Calculated properties

gaseous Ga(vinyl)2, name: divinylgallium by binary-encounter-Bethe (BEB) theory on G0W0 levels//ωB97X-D3(BJ) (remark: not checked against measurements) => total ionization cross section at an incident electron energy of 8 eV 0.0988 Å², total ionization cross section at an incident electron energy of 10 eV 0.427 Å², total ionization cross section at an incident electron energy of 12 eV 1.37 Å², total ionization cross section at an incident electron energy of 15 eV 3.08 Å², total ionization cross section at an incident electron energy of 20 eV 6.14 Å², total ionization cross section at an incident electron energy of 30 eV 10.3 Å²
gaseous IrCp(NMe3), name: (cyclopentadienyl)(trimethylamine)iridium by binary-encounter-Bethe (BEB) theory on Hartree-Fock orbitals with an ωB97M-V threshold (remark: not checked against measurements) => total ionization cross section at an incident electron energy of 8 eV 0.919 Å², total ionization cross section at an incident electron energy of 10 eV 2.36 Å²